First-principles data

| Formula | Space group | Case | Theory | Remark | Result |
|---|---|---|---|---|---|
| reaction Hf(NH2)Cp2Cl* → HfCp2Cl* + NH2* on Hf/N-terminated HfN(100) | - | - | r2SCAN+rVV10//rev-vdW-DF2 | the same calculation in rev-vdW-DF2 missed its lab check | activation barrier from the adsorbed reactant 0.79 eV |
| interstitial H in amorphous In-Nb oxide (In:Nb = 5:1) | - | charge -1, as a hydroxyl whose O is bonded to In at 2.18 Å, In at 2.32 Å, Nb at 2.32 Å, with the next O 1.58 Å from H | r²SCAN | a learned potential made the glass; this method's wavenumbers just missed their lab check | harmonic O-H stretch wavenumber 2951 cm-1; O-H bond length 1.001 Å; Bader charge of H 0.60 e |
| pre-reaction complex for the gas-phase abstraction reaction GeCl$_2$ + SiCl$_3$ → GeCl + SiCl$_4$ | - | multiplicity: doublet | ωB97X-D3(BJ) | - | entropy at 298 K and 1 bar relative to the separated reactants -164.1 J/(mol K); Ge-Si distance (additional bond between the two reactants) 2.39 Å; Ge-Si Mayer bond order (additional bond between the two reactants) 0.86; total Hirshfeld charge on the first reactant's atoms -0.03 e; net spin population on the first reactant's atoms 0.81 |
| 4H-CSi | P6$_3$mc, hexagonal | As$_{Si}$–Be$_{Si}$, 4H polytype, charge -1, on the Si site with 4 C at 1.89 to 1.90 Å, atom: C with 2 Si at 1.86 Å, 1 As at 1.88 Å and 1 Be at 1.91 Å, 1.9 Å from the defect | r2SCAN ΔSCF | such values missed their lab check | core-level C 1s binding-energy shift (relative to the same site in the perfect crystal) -0.53 eV; core-level C 1s binding-energy shift (relative to the mean over C's sites in the perfect crystal) -0.51 eV; initial-state part of the C 1s shift (relative to the same site in the perfect crystal) -0.42 eV; final-state (screening) part of the C 1s shift (relative to the same site in the perfect crystal) -0.11 eV |
| interstitial H in amorphous In-Ga-Sn-Zn oxide (In:Ga:Sn:Zn = 2:1:1:2) | - | 145-atom sample no. 5, Fermi level at the conduction band minimum, against ½H2 | HSE06 | a learned potential made the glass; the activation energy is too high, to judge by measurements on In-Ga-Zn oxides | lowest formation energy plus long-range migration barrier (charge +1) 0.01 eV |
| free-standing (101) slab of polar orthorhombic (Pca21) HfO$_2$ with 8 cation layers | - | P ∥ c, 1 HF(ads) per face, 36 Å² cell | HSE06 on r2SCAN+rVV10 geometries | not checked against measurements; includes the effect of the field from its faces' net charge; the bare film is only metastable; it may have no barrier to the lower form; only metastable | energy change from the bare film (per HF taken up, negative if favorable) -2.901 eV |
| (001)-oriented o-HfO$_2$ (Pca2_1) between two shorted SrVO$_3$(001) electrodes terminated by VO$_2$ planes | - | thickness 8 cation planes, electrode cubic perovskite SrVO$_3$ matched to the film lattice, ideal abrupt monodomain model, polarization measured from the cubic fluorite reference | r2SCAN+rVV10 | this method missed its lab check; the electrode is strained by up to 7.2%; an electrode reconstructed; sensitive to spin; includes any change in the interface's bonding | change in the electron barrier on polarization switching (pointing away from the electrode minus toward it) -0.85 eV; effective screening length -0.059 Å |
| antiferrodistortive O$_3$SrTi | - | Ir$_{Ti}$ center, total magnetic moment 2 μB for q = +1 and 1 μB for q = 0 | HSE06 | the carrier changes its orbital on the way; depends on the cell's size; may include a distortion of the host itself; such barriers missed their lab check, and real ones can be far lower | Marcus capture barrier (electron capture at charge +1) 0.20 eV; Marcus capture barrier (hole capture at charge 0) 0.16 eV |